{"compound": "AlCaPO", "space_group": "Pmc2_1, #26", "method": "r2SCAN", "static dielectric constant": 9.5}